First-principles data

## originally adsorbate-free amorphous InGaZnO4 following oxygen-to-chlorine exchange (7.7 O removed per nm², 2 Cl added per O removed), removal of one surface atom as GaCl3(g), lateral cell area of 1.16 nm²
rev-vdW-DF2//r2SCAN+rVV10 results
remark: not checked against measurements; a rebuilt layer, which a real surface needn't reach; an upper bound; one patch of a glass that a learned potential made
minimum removal energy over the sites sampled, any ligands coming from the surface: 1.31 eV

## initially clean Si(100)-p(2×2) with buckled dimers after adsorption of 5.1 F atoms per nm², removal of one surface atom as SiF4(g), lateral cell area of 1.18 nm²
HSE06//r2SCAN+rVV10 results
remark: not checked against measurements; an upper bound
minimum removal energy over the sites sampled, any ligands coming from the surface: 4.18 eV

## 3.8 HF/nm² adsorbed on hydroxylated monoclinic HfO2(001) with an initial bridging-OH coverage of 7.6 nm⁻², removal of one surface atom as HfF4(g), lateral cell area of 1.05 nm²
RPBE//r2SCAN+rVV10 results
remark: not checked against measurements; an upper bound
minimum removal energy over the sites sampled, any ligands coming from the surface: 3.05 eV

## F/Al(111) with 10.9 F atoms nm⁻² adsorbed on the originally clean surface, removal of one surface atom as AlF(g), lateral cell area of 0.83 nm²
r2SCAN+rVV10 results
remark: not checked against measurements; a rebuilt layer, which a real surface needn't reach; an upper bound
minimum removal energy over the sites sampled, any ligands coming from the surface: 2.64 eV

## initially clean Ge(100)-p(2×2) with buckled dimers after adsorption of 1.6 Cl atoms per nm², removal of one surface atom as GeCl(g), lateral cell area of 1.28 nm²
RPBE//r2SCAN+rVV10 results
remark: not checked against measurements; an upper bound
minimum removal energy over the sites sampled, any ligands coming from the surface: 3.22 eV

## rearranged amorphous SiO2 surface with free OH at an adsorbed HF coverage of 4.1 nm⁻², removal of one surface atom as SiF4(g), lateral cell area of 1.45 nm²
r2SCAN+rVV10 results
remark: not checked against measurements; a rebuilt layer, which a real surface needn't reach; an upper bound; one patch of a glass that a learned potential made
minimum removal energy over the sites sampled, any ligands coming from the surface: 7.82 eV

## initially bare RuAl(110), after adsorbing 16.0 Cl per nm², removal of one surface atom as RuCl4(g), 1.00 nm² cell
r2SCAN+rVV10 results
remark: not checked against measurements; a rebuilt layer, which a real surface needn't reach; an upper bound; its electronic state is in doubt; r2SCAN+rVV10's magnetism here may be an artefact
minimum removal energy over the sites sampled, any ligands coming from the surface: 5.03 eV

## rearranged form of amorphous Si3N4 with NH2 and NH, after adsorbing 1.7 HF per nm², removal of one surface atom as NH3(g), 1.16 nm² cell
RPBE//r2SCAN+rVV10 results
remark: not checked against measurements; a rebuilt layer, which a real surface needn't reach; an upper bound; one patch of a glass that a learned potential made
minimum removal energy over the sites sampled, any ligands coming from the surface: 1.22 eV

## initially bare Cu(110), after adsorbing 5.6 O per nm², removal of one surface atom as CuO(g), 0.72 nm² cell
rev-vdW-DF2//r2SCAN+rVV10 results
remark: not checked against measurements; a rebuilt layer, which a real surface needn't reach; an upper bound
minimum removal energy over the sites sampled, any ligands coming from the surface: 5.67 eV

## initially clean AlN(10-10) after adsorption of 4.3 Cl atoms per nm², removal of one surface atom as AlCl3(g), lateral cell area of 0.93 nm²
rev-vdW-DF2//r2SCAN+rVV10 results
remark: not checked against measurements; a rebuilt layer, which a real surface needn't reach; an upper bound
minimum removal energy over the sites sampled, any ligands coming from the surface: 6.60 eV

## I/Pt(111) with 3.7 I atoms nm⁻² adsorbed on the originally clean surface, removal of one surface atom as PtI2(g), lateral cell area of 0.80 nm²
rev-vdW-DF2//r2SCAN+rVV10 results
remark: not checked against measurements; an upper bound
minimum removal energy over the sites sampled, any ligands coming from the surface: 5.95 eV

## Cl/Ir(111) with 3.9 Cl atoms nm⁻² adsorbed on the originally clean surface, removal of one surface atom as Ir(g), lateral cell area of 0.76 nm²
RPBE//r2SCAN+rVV10 results
remark: not checked against measurements; an upper bound
minimum removal energy over the sites sampled, any ligands coming from the surface: 6.84 eV

## initially bare Mo(110), after adsorbing 1.2 H per nm², removal of one surface atom as Mo(g), 0.84 nm² cell
rev-vdW-DF2//r2SCAN+rVV10 results
remark: not checked against measurements; an upper bound
minimum removal energy over the sites sampled, any ligands coming from the surface: 8.15 eV

## TiN(111), with a full layer of O in the places of the next N, after adsorbing 19.4 Cl per nm², removal of one surface atom as TiCl3(g), 0.93 nm² cell
RPBE//r2SCAN+rVV10 results
remark: not checked against measurements; a rebuilt layer, which a real surface needn't reach; an upper bound
minimum removal energy over the sites sampled, any ligands coming from the surface: 1.64 eV

## initially clean NiAl(110) after adsorption of 4.3 N atoms per nm², removal of one surface atom as Ni(g), lateral cell area of 0.92 nm²
RPBE//r2SCAN+rVV10 results
remark: not checked against measurements; a rebuilt layer, which a real surface needn't reach; an upper bound
minimum removal energy over the sites sampled, any ligands coming from the surface: 4.83 eV

## H/ZnO(10-10) (wurtzite, 1.5 H nm⁻² on the clean surface), removal of one surface atom as H2O(g), lateral cell area of 1.34 nm²
RPBE//r2SCAN+rVV10 results
remark: not checked against measurements; an upper bound
minimum removal energy over the sites sampled, any ligands coming from the surface: 0.37 eV

## initially bare anatase TiO2(101), after replacing 5.2 O per nm² by 2 Cl each, removal of one surface atom as TiCl4(g), 1.16 nm² cell
rev-vdW-DF2//r2SCAN+rVV10 results
remark: not checked against measurements; an upper bound
minimum removal energy over the sites sampled, any ligands coming from the surface: 1.50 eV

## fluorinated bixbyite In2O3(111), with 3.4 bridging F per nm², after adsorbing 2.3 HF per nm², removal of one surface atom as InF3(g), 1.78 nm² cell
RPBE//r2SCAN+rVV10 results
remark: not checked against measurements; a rebuilt layer, which a real surface needn't reach; an upper bound
minimum removal energy over the sites sampled, any ligands coming from the surface: 2.06 eV

## Cl/W(110) with 10.6 Cl atoms nm⁻² adsorbed on the originally clean surface, removal of one surface atom as WCl5(g), lateral cell area of 0.85 nm²
r2SCAN+rVV10 results
remark: not checked against measurements; an upper bound
minimum removal energy over the sites sampled, any ligands coming from the surface: 8.24 eV

## previously adsorbate-free (110) face of InP loaded with 2.0 HCl per square nanometer, removal of one surface atom as PCl3(g), lateral cell area of 1.47 nm²
rev-vdW-DF2//r2SCAN+rVV10 results
remark: not checked against measurements; an upper bound
minimum removal energy over the sites sampled, any ligands coming from the surface: 4.61 eV

## initially bare CoSi2(111), ending in a Si-Co-Si trilayer, after adsorbing 12.8 H per nm², removal of one surface atom as Co(g), lateral cell area of 1.10 nm²
rev-vdW-DF2//r2SCAN+rVV10 results
remark: not checked against measurements; an upper bound
minimum removal energy over the sites sampled, any ligands coming from the surface: 6.29 eV

## S/Ru(0001) with 5.3 S atoms nm⁻² adsorbed on the originally clean surface, removal of one surface atom as Ru(g), lateral cell area of 0.76 nm²
RPBE//r2SCAN+rVV10 results
remark: not checked against measurements; an upper bound
minimum removal energy over the sites sampled, any ligands coming from the surface: 7.65 eV

## Si0.5Ge0.5(100)(2×1) with one H on each dimer atom and 3.3 HCl per nm² adsorbed onto it, removal of one surface atom as SiCl3(g), lateral cell area of 1.23 nm²
r2SCAN+rVV10 results
remark: not checked against measurements; a rebuilt layer, which a real surface needn't reach; an upper bound; one random arrangement of the alloy
minimum removal energy over the sites sampled, any ligands coming from the surface: 2.96 eV

## restructured a-Al2O3 with OH groups after adsorption of 3.6 HCl molecules per nm², removal of one surface atom as H2O(g), lateral cell area of 1.11 nm²
HSE06//r2SCAN+rVV10 results
remark: not checked against measurements; a rebuilt layer, which a real surface needn't reach; an upper bound; one patch of a glass that a learned potential made
minimum removal energy over the sites sampled, any ligands coming from the surface: 0.94 eV